DFT results

PET-MAD-S 1.6 (machine-learned potential) gives YB12 (Fm-3m) a longitudinal speed of sound in a polycrystal of 11.79 km/s, a transverse speed of sound in a polycrystal of 7.748 km/s and an elastic Debye temperature of 1261 K. In experiments on it, the Debye temperature is 1040 K (cubic, approximate).
GGA-PBEsol gives ordered In₀.₅Ga₀.₅Sb (Cmmm) a lattice constant a of 6.732 Å, a lattice constant b of 15.17 Å, a lattice constant c of 3.812 Å, a density of 7.305 g/cm³ and a mean distance to the nearest neighbour of 3.124 Å.
TM predicts that GaTa₄GeC₂ (P-6m2) (remark: doubtful: it includes the strain energy of another functional's geometry) has a formation energy of -0.60 eV/atom.
SevenNet-0 (machine-learned potential) gives intermetallic LaAuIn₅ (P4/mmm) a formation energy of -0.39 eV/atom.
r²SCAN predicts that intermetallic NbWMn₂ (Pm-3m) has a formation energy of 0.15 eV/atom.
r²SCAN+D3(BJ) predicts that V₂SnS₅Te (P3m1) (biaxial ε_∥ = +1%, (0001) plane) has a lattice constant a of 3.438 Å, a lattice constant c of 18.07 Å, a density of 4.563 g/cm³, a mean distance to the nearest neighbour of 2.493 Å, a shortest distance from V to its first shell of neighbours of 2.359 Å and a longest distance from V to its first shell of neighbours of 2.439 Å.
WC gives platinum nickel silicide (PtNi₃Si₂) (P-6m2) (P = 3 GPa) a density of states within about 0.2 eV of the Fermi level of 0.553 states/eV per atom.
r²SCAN+rVV10 predicts that Mo₃Se₂S₂Te₂ (Cm) has a shortest distance from S to its first shell of neighbours of 2.412 Å and a longest distance from S to its first shell of neighbours of 2.428 Å.